MgBe<sub>3</sub>O<sub>4</sub> (P3m1, #156) was studied in SevenNet-l3i5 (machine-learned potential), where its lowest Γ-point phonon frequency excluding acoustic modes (imaginary reported as negative) equals 122.5 cm⁻¹.

Within PBE, In<sub>2</sub>CS (R3m, #160) is found to have a lowest Γ-point phonon frequency excluding acoustic modes (imaginary reported as negative) of 66.99 cm⁻¹.

TiCoNi<sub>2</sub>Al<sub>2</sub> (P3m1, #156) was studied in SevenNet-0 (machine-learned potential), where its lowest Γ-point phonon frequency excluding acoustic modes (imaginary reported as negative) equals 95.19 cm⁻¹.

TiTa<sub>2</sub>W<sub>3</sub> (P2/m, #10) was studied in EAM (force field), where its lowest Γ-point phonon frequency excluding acoustic modes (imaginary reported as negative) equals 76.33 cm⁻¹.

Fe<sub>3</sub>Co<sub>2</sub>Ni (Cmmm, #65) was studied in PET-OMat-S (machine-learned potential), where its lowest Γ-point phonon frequency excluding acoustic modes (imaginary reported as negative) equals 106.8 cm⁻¹.

LiSbSe2 (P4/nmm) was studied in MACE-MPA-0+D3(BJ) (machine-learned potential), where its lowest Γ-point phonon frequency excluding acoustic modes (imaginary reported as negative) equals 12.53 cm⁻¹.

Within SevenNet-l3i5 (machine-learned potential), Mn2IrCoGe2 (P-6m2) is found to have a lowest Γ-point phonon frequency excluding acoustic modes (imaginary reported as negative) of -95.00 cm⁻¹.

Within PET-OMat-S+D3(BJ) (machine-learned potential), YSc<sub>4</sub>N<sub>5</sub> (C2/m, #12) is found to have a lowest Γ-point phonon frequency excluding acoustic modes (imaginary reported as negative) of 181.6 cm⁻¹.

Within MACE-MPA-0 (machine-learned potential), Cu2GaBSe4 (I-4) is found to have a lowest Γ-point phonon frequency excluding acoustic modes (imaginary reported as negative) of 66.26 cm⁻¹.

InTiF4 (P-43m) was studied in PBEsol, where its lowest Γ-point phonon frequency excluding acoustic modes (imaginary reported as negative) equals -147.0 cm⁻¹.

Within MACE-MPA-0 (machine-learned potential), TiMoN (Imma, #74) is found to have a lowest Γ-point phonon frequency excluding acoustic modes (imaginary reported as negative) of 120.2 cm⁻¹.

FePtSi<sub>2</sub> (P2<sub>1</sub>, #4) was studied in PBEsol, where its lowest Γ-point phonon frequency excluding acoustic modes (imaginary reported as negative) equals 89.15 cm⁻¹.

GaAlPSb (R3m) was studied in PET-OMat-S (machine-learned potential), where its lowest Γ-point phonon frequency excluding acoustic modes (imaginary reported as negative) equals 66.62 cm⁻¹.

Within MACE-MPA-0 (machine-learned potential), TaNbN<sub>2</sub> (Imm2, #44) is found to have a lowest Γ-point phonon frequency excluding acoustic modes (imaginary reported as negative) of 178.5 cm⁻¹.

YSc<sub>2</sub>N<sub>3</sub> (Immm, #71) was studied in SevenNet-0 (machine-learned potential), where its lowest Γ-point phonon frequency excluding acoustic modes (imaginary reported as negative) equals 178.3 cm⁻¹.

Bi<sub>2</sub>Sb<sub>2</sub>STe<sub>5</sub> (Cm, #8) was studied in PET-MAD-S 1.6 (machine-learned potential), where its lowest Γ-point phonon frequency excluding acoustic modes (imaginary reported as negative) equals -34.48 cm⁻¹.

Within PET-OMat-S (machine-learned potential), AuInTe<sub>2</sub> (P3m1, #156) is found to have a lowest Γ-point phonon frequency excluding acoustic modes (imaginary reported as negative) of 21.49 cm⁻¹.

Within PET-OMAD-S (machine-learned potential), MgCu<sub>3</sub> (R-3m, #166) is found to have a lowest Γ-point phonon frequency excluding acoustic modes (imaginary reported as negative) of 82.49 cm⁻¹.

Within LDA, GeSb2SeTe3 (R3m) is found to have a lowest Γ-point phonon frequency excluding acoustic modes (imaginary reported as negative) of 40.10 cm⁻¹.

B4N3P (Cm) was studied in PBEsol, where its lowest Γ-point phonon frequency excluding acoustic modes (imaginary reported as negative) equals 97.07 cm⁻¹.

CoAg (P6<sub>3</sub>/mmc, #194) was studied in PET-OMat-S (machine-learned potential), where its lowest Γ-point phonon frequency excluding acoustic modes (imaginary reported as negative) equals 55.47 cm⁻¹.

WMoSi<sub>4</sub> (Cmmm, #65) was studied in PBE, where its lowest Γ-point phonon frequency excluding acoustic modes (imaginary reported as negative) equals 171.9 cm⁻¹.

BaSrF<sub>4</sub> (R-3m, #166) was studied in PBE, where its lowest Γ-point phonon frequency excluding acoustic modes (imaginary reported as negative) equals 76.40 cm⁻¹, its mean electronic dielectric constant ε<sub>∞</sub> equals 2.276, its polarization-averaged long-wavelength refractive index equals 1.508 and its birefringence (n<sub>e</sub> − n<sub>o</sub>) equals 0.003.

Within MACE-MPA-0 (machine-learned potential), HfTiC (Cmmm, #65) is found to have a lowest Γ-point phonon frequency excluding acoustic modes (imaginary reported as negative) of 55.32 cm⁻¹.